DFT-LDA run on CoNi2Al in P4/mmm, constrained to the CoNi2Ga lattice finished: magnetization M = 0.40 μB per atom
TPSS run on CsCoCl3 in P63/mmc, +2.25% biaxial strain in the (0001) plane finished: magnetization M = 0.60 μB per atom
HSE06 hybrid DFT run on Rb2UBr6 in Fm-3m finished: magnetization M = 0.22 μB per atom
r2SCAN-L run on FePt3Ni2 in P1, P1-type ordering finished: magnetization M = 0.93 μB per atom
r2SCAN meta-GGA run on Rb2FeF5 in P4/mmm, uniaxial [001] strain of -3% finished: magnetization M = 0.00 μB per atom
DFT (PBEsol) run on MnFeCo2Pd6 in P21/m, on the lattice of MnFeCo2Ni6 finished: magnetization M = 0.99 μB per atom
vdW-DF2 run on VAu2 in Cmcm finished: magnetization M = 0.00 μB per atom
DFT (PBEsol) run on Co3Pt2Fe3 in R-3m finished: magnetization M = 1.81 μB per atom
HISS run on MnPtZn2 in I4/mmm, under an applied pressure of 3 GPa finished: magnetization M = 1.12 μB per atom
MS-PBEl run on CoAu2Ni2 in I4mm finished: magnetization M = 0.61 μB per atom
TPSS run on L12 PtNi3 in Pm-3m finished: magnetization M = 0.62 μB per atom; vs experiment: saturation moment per atom 0.415 μB (Cu3Au type, 0 K, ordered state)
r2SCAN meta-GGA run on Fe5Pt4Ni in Pmmm, +3.6% biaxial strain in the (001) plane, other dimensions held finished: magnetization M = 1.83 μB per atom
r2SCAN meta-GGA run on Pt2FePd in Imm2 finished: magnetization M = 1.06 μB per atom
MS1 run on UIrSi2 in Immm finished: magnetization M = 0.44 μB per atom
r2SCAN meta-GGA run on Hf2Co7 in C2/m finished: magnetization M = 1.11 μB per atom
rSCAN run on MnPt3Se8 in C2/m finished: magnetization M = 0.26 μB per atom
DFT (PBEsol) run on Tl4MnSnF12 in R-3m finished: magnetization M = 0.17 μB per atom
TPSS run on CrMnPd6 in P4/mmm, constrained to the CrMnNi6 lattice finished: magnetization M = 0.74 μB per atom
DFT (PBEsol) run on FeNi4Zn3 in P4/mmm, +1% (001) biaxial strain finished: magnetization M = 0.42 μB per atom
DFT (PBEsol) run on MgMnCoPt in F-43m, constrained to the MgMnRhPt lattice finished: magnetization M = 1.09 μB per atom
HSE06 hybrid DFT run on CdCrF6 in R-3 finished: magnetization M = 0.25 μB per atom
r2SCAN meta-GGA run on Co5Ni2 in I4/mmm, at 2 GPa finished: magnetization M = 1.47 μB per atom
SCAN+rVV10 run on Mo2VSe2Te4 in P3m1 finished: magnetization M = 0.12 μB per atom
r2SCAN meta-GGA run on Sr3Li2Fe2O5Se2 in I4/mmm finished: magnetization M = 0.67 μB per atom
WC run on Ru2Ag2Co in R3m, moments aligned ↑↑↓ finished: magnetization M = 0.11 μB per atom
HSE06 hybrid DFT run on MnNi5 in Imm2 (remark: not the ground state) finished: magnetization M = 0.57 μB per atom
HSE06 hybrid DFT run on ZrV2SeS5 in Cm finished: magnetization M = 0.22 μB per atom
r2SCAN meta-GGA run on FeCo2Pt4Ni in P2/m, -1% (100) biaxial strain finished: magnetization M = 1.20 μB per atom
r2SCAN0 run on VInSbF6 in P3, ferromagnetic alignment finished: magnetization M = 0.33 μB per atom
HSE06 hybrid DFT run on Hf2FeIr3 in Cmmm, uniaxial [001] strain of -0.75% finished: magnetization M = 0.52 μB per atom
HSEsol run on ErTiSi in P4/nmm, biaxially strained by +2.4% in the (110) plane, cell otherwise fixed finished: magnetization M = 1.40 μB per atom
HSE06 hybrid DFT run on CoFe7 in Fm-3m finished: magnetization M = 2.88 μB per atom